Simulation summary

## Au (gold) (Fm-3m, cubic)
CHGNet 0.3.0 (machine-learned potential) results
shear modulus (VRH average): 7.72 GPa
isotropic Young's modulus in the Voigt–Reuss–Hill (VRH) scheme: 22.62 GPa
C11: 115.3 GPa
C12: 103.4 GPa
C44: 9.18 GPa
Poisson's ratio (Voigt–Reuss–Hill average): 0.465
expt.: shear modulus = 28 GPa (fcc, polycrystal), Young's modulus = 80 GPa (fcc, 298 K), C11 = 186 GPa (single crystal, 298 K, adiabatic), C12 = 162.98 GPa (single crystal, 296.5 K), C44 = 42 GPa (fcc), Poisson's ratio = 0.43

## Co2NF (P-4m2, tetragonal)
PET-MAD-S 1.6 (machine-learned potential) results
shear modulus (VRH average): 54.28 GPa
isotropic Young's modulus in the Voigt–Reuss–Hill (VRH) scheme: 145.2 GPa
C11: 211.3 GPa
C12: 51.50 GPa
C13: 173.0 GPa
C33: 377.8 GPa

## MnZn2Te3 (Cm, monoclinic)
PET-OMat-S (machine-learned potential) results
shear modulus (VRH average): 16.01 GPa
isotropic Young's modulus in the Voigt–Reuss–Hill (VRH) scheme: 42.52 GPa
Poisson's ratio (Voigt–Reuss–Hill average): 0.328
polycrystalline longitudinal elastic wave velocity vl: 3.467 km s⁻¹
shear sound speed (polycrystalline): 1.754 km s⁻¹
Debye temperature (elastic): 187.9 K

## GaAl2As3 (I-4m2, tetragonal)
GFN1-xTB (tight binding) results
shear modulus (VRH average): 28.46 GPa
isotropic Young's modulus in the Voigt–Reuss–Hill (VRH) scheme: 74.21 GPa

## BaTiO3 (Pm-3m), on the lattice of BaTaO3
PET-OMat-S (machine-learned potential) results
shear modulus (VRH average): 83.80 GPa
isotropic Young's modulus in the Voigt–Reuss–Hill (VRH) scheme: 202.9 GPa
C11: 197.8 GPa
C12: 76.49 GPa
C44: 104.1 GPa
Poisson's ratio (Voigt–Reuss–Hill average): 0.211
expt.: unstrained BaTiO3 (P4mm): Poisson's ratio = 0.325 (298 K); unstrained BaTiO3 (cubic, Pm-3m): Young's modulus = 120 GPa (ceramic, above Tc), C11 = 214 GPa, C12 = 140 GPa, C44 = 119 GPa; unstrained BaTiO3 (tetragonal, P4mm): shear modulus = 67 GPa (polycrystal, 293 K, isotropic average from single-crystal data)

## CuAu-ordered In0.5Ga0.5Sb
PET-MAD-S 1.6 (machine-learned potential) results
shear modulus (VRH average): 23.90 GPa
isotropic Young's modulus in the Voigt–Reuss–Hill (VRH) scheme: 60.76 GPa
C11: 79.79 GPa
C12: 18.61 GPa
C13: 33.93 GPa
C33: 65.98 GPa

## ordered In0.5Al0.5N (P3m1, trigonal)
PET-OMat-S (machine-learned potential) results
shear modulus (VRH average): 73.54 GPa
isotropic Young's modulus in the Voigt–Reuss–Hill (VRH) scheme: 189.2 GPa
C11: 247.7 GPa
C12: 95.17 GPa
C13: 88.13 GPa
C33: 293.7 GPa

## ordered Ge0.5Si0.5O2 (I-4, tetragonal)
DFT-PBEsol results
shear modulus (VRH average): 23.10 GPa
isotropic Young's modulus in the Voigt–Reuss–Hill (VRH) scheme: 53.48 GPa
C11: 68.20 GPa
C12: -17.59 GPa
C13: 20.35 GPa